Q: What does GFN1-xTB (tight binding) give for orthorhombic ordered Hf₀.₅Ti₁.₅CN in Pmmm?
A: The shear modulus (Hill average) is 122.0 GPa, the Young's modulus (Hill average) is 307.9 GPa, the Poisson's ratio (Hill average) is 0.262, the longitudinal speed of sound in a polycrystal is 6.993 km/s, the transverse speed of sound in a polycrystal is 3.970 km/s and the elastic Debye temperature is 609.2 K.

Task: estimate the HSE12s result for AgC2N3 in Pnma (-2.4% biaxial strain in the (100) plane).
Answer: theoretical smallest direct gap 5.192 eV

Task: estimate the revTPSS result for ScAuGa in P-6m2.
Answer: volume 17.9 Å³/atom

Task: estimate the PET-MAD-S 1.6 (machine-learned potential) result for Hg2BeSeTe2 in P3m1 (remark: doubtful: the cell is unstable against strain in DFT).
Answer: elastic constant C11 43.02 GPa, elastic constant C12 47.75 GPa, elastic constant C13 33.30 GPa, elastic constant C33 97.35 GPa and elastic constant C44 15.53 GPa

Q: What does LDA give for C16H4Cl4N4 in P-1 (at 2 GPa)?
A: The hole mass (harmonic mean over directions) is 1.455 m_e.

Task: estimate the r2SCAN result for rhombohedral ordered In₀.₂Ga₀.₂Al₀.₆Sb in R3m (-1.5% biaxial strain in the (0001) plane).
Answer: volume 29.8 Å³/atom

Q: What does HSE06 give for Mg2SiGeP2As2 in C2 (C2 order with 50% unlike pairs)?
A: The density is 3.315 g/cm³, the mean distance to the nearest neighbour is 2.364 Å, the lattice constant a is 8.250 Å, the lattice constant b is 10.63 Å, the lattice constant c is 8.248 Å and the β of the conventional cell is 90.01 °.

Task: estimate the r2SCAN result for Rb4Te3Se in Pm (+1.5% biaxial strain in the (001) plane) (remark: doubtful).
Answer: mean electron mass 0.91 m_e